Simulation summary

Formula; Space group; System; Method; Remark; Result
wurtzite AlN; P63mc; Mg on Al's site next to Si on Al's site, charge +1, spin 1/2, about C1 symmetry, nucleus: N with 3 Al at 1.90 to 1.91 Å and 1 Mg at 2.24 Å, with the most spin; DD-PBE0 on HSE06 geometries; -; "a_iso(¹⁴N) 16.1 MHz; dipolar hyperfine coupling T of ¹⁴N (A∥ = A_iso + 2T) 31.0 MHz; quadrupolar coupling constant CQ for nitrogen-14 5.16 MHz; spin-up minus spin-down electron count in the atom's Voronoi cell 0.654 electrons"
amorphous InGaZnO4 of low density (4.75 g/cm³); -; "O atom (bonded to 1 In, 1 Ga and 1 Zn; 3.16 Å from the defect) at an O vacancy holding two H (charge 0; as two H on metals; the missing O was bonded to 2 In, 1 Ga and 1 Zn; nearest metals In at 2.0 Å, Ga at 2.3 Å, Zn at 2.6 Å, In at 2.6 Å and Zn at 3.5 Å)"; r²SCAN; "not checked against measurements; a learned potential made the glass; includes a lasting rearrangement of the glass; with the core hole its sign may differ"; "ΔEB(O 1s, initial state) with respect to the pristine-film O average 0.28 eV; O 1s binding energy shift without final-state effects, relative to the same atom in the absence of the defect 0.02 eV"
hexagonal La2O3; P-3m1; point defect Zn_La, charge +1, spin 1, about Cs symmetry, nucleus: La with 7 O at 2.34 to 2.77 Å, 2.76 Å from the atom with the most spin; HSE; "a lower, rearranged state exists; the isotropic part lacks core polarization"; "A_iso(¹³⁹La) -10.9 MHz; b(¹³⁹La) (A∥ = a_iso + 2b) 0.84 MHz"
rhombohedral LaAlO3; R-3c; Hf on Al's site next to N on O's site, charge +2, C1 symmetry, further mode above the host's phonon bands: the 2nd highest of 3, largest on an O with 2 Al and 3 La as neighbours; r²SCAN; -; harmonic vibrational wavenumber 832 cm-1
(-111) crystal plane of beta-phase ZrF4, as a surface; -; top Zr atom (originally bonded to 6 F) carrying 3 H (the surface has 3 F fewer), surface area of 1.80 nm² per cell; r2SCAN+rVV10; -; "Bader atomic charge of Zr 2.61 e; combined Bader charge of the ligands -1.47 e; outward displacement of the Zr atom -0.06 angstrom; shortest bond distance from the Zr atom to the surface 2.08 angstrom; number of remaining Zr–surface bonds 3"
Ru(0001) surface with a (2×2) overlayer of O in hcp hollows at 0.25 ML coverage; -; "band of the umbrella of CH3 bonded to N (mixed with the antisymmetric deformation of CH3 bonded to N; 7 modes per cell) at the reacting site after the step Hf(NMe2)4 → Hf(NMe2)3* + NMe2*, in-plane cell area of 1.0 nm²"; GGA-PBEsol; "such values missed their lab check in r2SCAN+rVV10; the product may have lower forms"; harmonic vibrational frequency (intensity-weighted average) 1365 cm-1
As substituting for Si at the (211) twin boundary in C11b WSi2; -; substituting for Si 3.4 Å from the boundary plane, one solute atom per 0.85 nm²; r²SCAN; not checked against measurements; energy of the segregated solute minus that of the solute on a substitutional site in bulk WSi2 -0.03 eV
homogeneous gas-phase protolytic reaction between Nb(CH3)3Cl2 and CH3OH producing Nb(CH3O)(CH3)2Cl2 and CH4; -; -; ωB97X-D3(BJ); -; "ΔS‡ (298 K, 1 bar, singlet path, vs. separated reactants) -183.5 J/(mol K); ΔZPE‡ (singlet, relative to separated reactants) 2.2 kJ mol⁻¹"
product complex of the gas-phase abstraction Ru(C2H5)Cp(CO)2 + O → Ru(C2H4)Cp(CO)2 + OH; -; triplet electronic state; PBE0-D3(BJ)//ωB97X-D3(BJ); not checked against measurements; enthalpy minus the summed enthalpies of the isolated reactants, all at 298 K -147.1 kJ mol⁻¹
zinc-blende SeZn; F-43m; point defect Pb_Zn, total magnetic moment 0 μB for q = +2 and 1 μB for q = +1; DD-r2SCAN; such barriers missed their lab check, and real ones can be far lower; "classical electron capture barrier at charge +2 from the configuration coordinate diagram 1.78 eV; electron capture barrier from Marcus theory (initial charge state +2) 2.24 eV; height of the crossing point above the initial-state minimum in the configuration coordinate diagram, hole capture at q = +1 0.02 eV; Eb (Marcus), hole capture, q = +1 0.01 eV"
Si2H6* → SiH3SiH2* + H* on F-precovered, Si-terminated Mo3Si(110) (17.7 F/nm²); -; in-plane cell area 1.35 nm²; harmonic transition-state theory on r2SCAN+rVV10//rev-vdW-DF2; "the same calculation in rev-vdW-DF2 missed its lab check on clean surfaces' barriers; the surface itself rearranges; it may split as it lands; the layer rearranges into a higher form than its reference, and a lower one may exist"; "log10(kf/s⁻¹) at 200 °C -18.3; log10(kf/s⁻¹) at 300 °C -13.3; log10(kf/s⁻¹) at 400 °C -9.7"
reaction Al(CH3CH(CH2)CH3)3* → Al(CH3CH(CH2)CH3)2* + CH3CH(CH2)CH3* on Al/Ni-terminated NiAl(110) precovered with 1.2 iPr-dad per nm²; -; 1.64 nm² cell, iPr-dad: 1,4-diisopropyl-1,4-diazabutadiene; rev-vdW-DF2; "this method missed its lab check on clean surfaces' barriers; it binds differently on the clean surface"; transition-state energy relative to that on the clean surface, both referenced to the gas phase 0.56 eV